| Formula | Symmetry | Theory | Theoretical band gap [eV] |
|---|---|---|---|
| BaZnSiO₄ | P6₃ | HSE06 | 5.47 |
| Tl2Zn3RuF12 | R-3m | HSE06 | 2.56 |